First-principles data

Calculations on the gas-phase reaction P(iPr)3 → PH(iPr)2 + propene with transition-state theory on CCSD(T)//PBE0-D3(BJ) (remark: not checked against measurements) yield a log10(k∞/s⁻¹) at 200 °C of -19.6, a log10(k∞/s⁻¹) at 300 °C of -13.8 and a log10(k∞/s⁻¹) at 400 °C of -9.8. Calculations on a Ga atom (bonded to 5 O; 3.71 Å from the defect) at interstitial H (charge +1; as a hydroxyl; nearest metals Ga at 2.4 Å, Ga at 2.6 Å, Ga at 2.6 Å, Ga at 2.8 Å and Ga at 3.4 Å) in amorphous GaZnO_x (Ga/Zn = 5/1) with HSE06 on r2SCAN geometries (remark: such values missed their lab check; a learned potential made the glass; includes a lasting rearrangement of the glass) yield a ⁷¹Ga quadrupolar coupling constant C_Q of 23.8 MHz. With ωB97M-V/SMD//B3LYP-D4 with no outer waters, we obtain for [Ir(OH)2(H2O)4]⁺ dissolved in water (six-coordinate octahedral, total spin 0) an ε_HOMO of -8.791 eV, an energy of the lowest unoccupied molecular orbital (which may be diffuse) of 0.497 eV, a ΔG_solv (implicit solvent) of -363.2 kJ mol⁻¹ and a dipole moment (origin at the center of mass) of 5.06 D. With r2SCAN+rVV10, we obtain for the etch step *Mo + *I → MoI(g) (the Mo is an adatom, and takes I from the terrace) on Mo(110) with 0.9×10¹⁴ I/cm² on its terrace (simulation cell with a 1.12 nm² cross-section parallel to the surface) an interatomic Mo-I distance in the activated complex (bond made by the reaction) of 3.19 Å, a Mo–I separation at the saddle point (shortest of 3 bonds broken in the reaction) of 2.93 Å, a Mo–I separation at the saddle point (longest of 3 bonds broken in the reaction) of 4.35 Å and a ν_imag of the transition state (lower bound) of 28 cm⁻¹. Calculations on the gas-phase dissociation GeMe2F2 → GeMeF2 + CH3 with r2SCAN-D4//ωB97X-D3(BJ) (remark: not checked against measurements) yield a BDE at 0 K of 3.22 eV. With PBEsol on r2SCAN geometries, we obtain for Ni migration by the vacancy mechanism in W in Im-3m (on W's site, paired with a vacancy of W) (remark: the same calculation in r2SCAN missed its lab check on differences between solutes) an intrinsic diffusion activation energy (equilibrium vacancies) of 4.78 eV and an Ea for diffusion at constant cv of 1.37 eV. With a collision-limit estimate on r2SCAN-D4//PBE0-D3(BJ), we obtain for the gas-phase reaction Mg(acac)2(NCMe) → Mg(acac)2 + MeCN (NCMe: acetonitrile, acac: acetylacetonato) (remark: not checked against measurements) a log10 k∞ (s⁻¹), upper bound, 200 °C of 12.7. Calculations on the reaction Al(C2H5)2(MeCp)* → Al(C2H5)(MeCp)* + C2H5* on Al/Sc-terminated Al3Sc(111) with harmonic transition-state theory on rev-vdW-DF2 (remark: this method missed its lab check on barriers) yield a log10 of the forward rate coefficient in s⁻¹ at 200 °C of 7.0, a log10 of the forward rate coefficient in s⁻¹ at 300 °C of 7.9, a log10 of the forward rate coefficient in s⁻¹ at 400 °C of 8.6, a log₁₀(k_−1/s⁻¹), reverse step, per site with θ = 1 for each reacting adsorbate, T = 300 °C of 6.9 and a log10 of the reactive sticking probability at 300 °C of 0.0.